Computed values

formula  space group  case  functional  remark  mean LTC at 300 K (phonon Boltzmann equation, machine-learned force field) [W/(m K)]  largest principal value of the lattice thermal conductivity tensor at 300 K (machine learning interatomic potential, phonon BTE) [W/(m K)]  lattice thermal conductivity along the least conductive direction at 300 K (BTE, machine-learned potential) [W/(m K)]  lattice thermal conductivity anisotropy ratio κ_max/κ_min at 300 K (BTE, machine-learned potential)  directionally averaged lattice thermal conductivity κ_L of the isotopically pure crystal at 300 K from the phonon BTE with an ML potential [W/(m K)]  lattice contribution to the a-axis thermal conductivity at 300 K (MLFF + BTE) [W/(m K)]
Mn4Ti4N  No. 166  temperature: 300  Boltzmann equation in PET-OMat, on a structure that the potential relaxed and DFT didn't  without scattering by electrons or spins; metallic, and in good metals electrons carry most of the heat; the lattice part leaves out scattering by electrons, so may be too high  17.18  19.03  16.26  1.17  17.82  16.26